| Crystal | Space group | System | Method | Remark | Result |
|---|---|---|---|---|---|
| cubic Al | #225 | decohesion at a (111) layer of zinc atoms substituting for aluminum, 3.63 Zn per nm² or 1 per 4 primitive cells of the plane, neutral cell, cut between atomic planes 2.30 Å apart, with Zn on the relaxed surface after cleaving | DFT-r2SCAN | - | work function φ (of the face with Zn) 4.09 eV |
| Cu | Fm-3m | (3 3 -1) surface, unreconstructed, vicinal to (110) | LDA on rescaled PBEsol geometries | not checked against measurements | work function φ 4.84 eV |